Calculated properties

Crystal	Space group	Case	experiment	Method	Result
LiBPO4F	P21, no. 4	compare: mixture	-	RPBE	volume in RPBE 12.77 Å³ per atom; formation energy in RPBE -2.314 eV per atom
lithium europium aluminum oxide (Li2EuAlO4)	I-42m, no. 121	-	-	the free ion's multiplets	free f ion's effective moment at 300 K 3.1 μB
sodium europium chloride (NaEuCl3)	Cmcm, no. 63	-	-	r2SCAN+rVV10	density 3.85 g/cm³; energy above competing phases 17 meV/atom; cohesive energy 4.04 eV/atom
zirconium iridium phosphide (ZrIrP)	Imm2, no. 44	-	-	DFT (r2SCAN)	computed band gap 0.00 eV
Th2O2NH	P-4m2, no. 115	-	-	DFT (r2SCAN)	bulk modulus 173 GPa
protactinium monoxide	Fm-3m, no. 225	-	density 13.43 g/cm³ (NaCl type, X-ray density, X-ray powder diffraction)	DFT (r2SCAN)	density 13.78 g/cm³; energy above competing phases 309 meV/atom; cohesive energy 7.17 eV/atom; states at Fermi level 1.80 per eV per atom
copper niobium oxide (CuNbO3)	C2/m, no. 12	-	-	hybrid DFT (HSE06)	formation energy -2.07 eV/atom
lithium strontium copper phosphide (Li2Sr3CuP3)	P-62m, no. 189	-	-	r2SCAN+rVV10	magnetic moment 0.00 μB/atom